First-principles data

formula; space group; system; theory; remark; activation energy for Nb-vacancy-mediated diffusion at equilibrium under Nb-rich conditions, referenced to the most stable site [eV]; equilibrium activation energy Q for diffusion via Nb vacancies in the N-rich limit, measured from its lowest-energy site [eV]
Nb2N; P-31m; dissolved Be, rich limits set by the pure elements or spontaneous vacancies, ignoring other compounds; PBEsol on r²SCAN geometries; the same calculation in r2SCAN missed its lab check; 6.84; 3.90